Calculated properties

At the r2SCAN+SOC level, the (001) face of orthorhombic In2PdCa (space group Cmcm) (11.6 Å film) shows a calculated band gap of 0.00 eV.
According to HSE06, the (010) surface of La2NiTiO6 (space group P21/c) (8.3 Å film) has a calculated band gap of 3.87 eV.